trigonal SrCd2As2 (P-3m1), +2.4% (0001) biaxial strain, out-of-plane dimension fixed by revPBE → computed minimum direct band gap 0.223 eV
PtZrS4, freestanding sheet, lattice fixed to that of HfZrS4 by r2SCAN+rVV10 → computed minimum direct band gap 1.650 eV
trigonal Li2CaMgP2O8 (P-3) by revPBE+D3(BJ) → computed minimum direct band gap 5.812 eV
tetragonal ZnGeO2 (P4/nmm) by LDA → computed minimum direct band gap 1.931 eV